Calculated properties

C3H5CdNO2S in P212121, orthorhombic / r2SCAN+rVV10 / hole eff. mass (a direction): 0.67 m_0 / hole effective mass along [001]: 2.7 m_0 / effective mass of holes in the b direction: 2.9 m_0
C7H7BrN2O in P21, monoclinic / r2SCAN+rVV10 / hole mass 18° off the c-axis: 1.4 m_0 / effective mass of holes in the b direction: 9.8 m_0 / mh at 18° to the (100) plane normal: 10 m_0
O6PdPt2Sr in Cmmm, orthorhombic / r2SCAN / hole eff. mass (a direction): 1.1 m_0 / hole effective mass along [001]: 2.4 m_0 / effective mass of holes in the b direction: 5.2 m_0
Fe2I8Mg in C2/m, monoclinic / r2SCAN+U+rVV10 / effective mass of holes in the b direction: 1.4 m_0 / mh at 5° to the (001) plane normal: 3.7 m_0 / mh* (5° from a): 17 m_0
As3O9Ru in P-1, triclinic / r2SCAN / hole eff. mass (a direction): 3.0 m_0
C4H4Mo2N2O6 in Pbca, orthorhombic / r2SCAN+rVV10 / hole effective mass along [001]: 0.78 m_0 / hole eff. mass (a direction): 1.3 m_0
Pb5Se6Sn in C2/m, monoclinic / r2SCAN+rVV10 / hole mass 8° off the c-axis: 0.12 m_0 / effective mass of holes in the b direction: 0.13 m_0 / mh at 8° to the (100) plane normal: 0.14 m_0
rhombohedral lead niobate in R3m, rhombohedral / r2SCAN / m* of holes parallel to the (001) plane: 13 m_0 / hole effective mass along [001]: 0.97 m_0
In2O18Se6Sr3 in R-3c, rhombohedral / r2SCAN / m* of holes parallel to the (001) plane: 42 m_0 / hole effective mass along [001]: 28 m_0
Br8H2KNp in P-1, triclinic / r2SCAN+rVV10 / hole mass along an axis tilted 2° from [111]: 23 m_0
hexagonal phosphoric anhydride in R3c, rhombohedral / r2SCAN+rVV10 / m* of holes parallel to the (001) plane: 36 m_0 / hole effective mass along [001]: 46 m_0
Cl2Cs2I4Re in C2/m, monoclinic / r2SCAN+rVV10 / mh* (⊥ ab plane): 0.64 m_0 / effective mass of holes in the b direction: 0.67 m_0 / hole eff. mass (a direction): 10 m_0
F6SrZn2 in C2/m, monoclinic / r2SCAN / effective mass of holes in the b direction: 4.7 m_0 / mh at 15° to the (100) plane normal: 5.3 m_0
AlGaLi2Se4 in I-4, tetragonal / r2SCAN / m* of holes parallel to the (001) plane: 1.1 m_0 / hole effective mass along [001]: 0.72 m_0
Ag2Zn2Mo3O12 in P1 / r2SCAN / hole mass along an axis tilted 4° from [101]: 5.9 m_0 / hole mass along an axis tilted 18° from [10−1]: 8.9 m_0
AcCo4O8 in C2/m, monoclinic / r2SCAN+U / mh at 18° to the (100) plane normal: 1.9 m_0 / effective mass of holes in the b direction: 2.4 m_0 / hole mass 18° off the c-axis: 4.1 m_0
Mg(HSeO3)2·4H2O in C2/c, monoclinic / r2SCAN+rVV10 / effective mass of holes in the b direction: 31 m_0 / hole mass 10° off the c-axis: 36 m_0 / mh at 10° to the (100) plane normal: 49 m_0
AsBrO4Th in C2/m, monoclinic / r2SCAN / hole effective mass along [001]: 0.37 m_0
Cu3F4K2O12P4 in P21/c, monoclinic / r2SCAN / effective mass of holes in the b direction: 1.9 m_0
In2K3O6Sc in C2/m, monoclinic / r2SCAN / mh* (3° from a): 2.0 m_0 / effective mass of holes in the b direction: 2.4 m_0 / mh at 3° to the (001) plane normal: 12 m_0
Cs4F10Ni3 in Cmce, orthorhombic / r2SCAN+U / hole eff. mass (a direction): 16 m_0
Br5Cs2FU in Cm, monoclinic / r2SCAN+U / effective mass of holes in the b direction: 7.5 m_0 / mh* (12° from a): 27 m_0
Ag2CaCl6Hg in R3, rhombohedral / r2SCAN+rVV10 / m* of holes parallel to the (001) plane: 2.9 m_0 / hole effective mass along [001]: 2.1 m_0
manganese bismuth telluride in R-3m, rhombohedral / r2SCAN+rVV10 / m* of holes parallel to the (001) plane: 0.66 m_0 / hole effective mass along [001]: 0.63 m_0